{"compound": "low quartz (SiO2)", "system": "nearest-neighbor C_{O}–H_{i} pair, q = 0, point group C1", "method": "PBEsol at r2SCAN's lattice", "C-H bond distance at the defect site [Å]": 1.099}